DFT results

We ran HSE06 ΔSCF on r2SCAN geometries on an O atom (neighbours Ga at 1.80 Å (which has 4 O), Zn at 1.94 Å (4 O), Zn at 1.99 Å (5 O); 3.3 Å from the defect) at an O vacancy (charge 0; the missing O was bonded to 2 In, 1 Ga and 1 Zn; nearest metals Ga at 1.5 Å, Zn at 1.8 Å, In at 2.0 Å, In at 2.5 Å and Zn at 3.3 Å) in amorphous InGaZnO4 (cooled at 3 K/ps) (remark: not checked against measurements; a learned potential made the glass) and found that its O 1s BE shift vs. mean O BE of the defect-free film is -0.29 eV.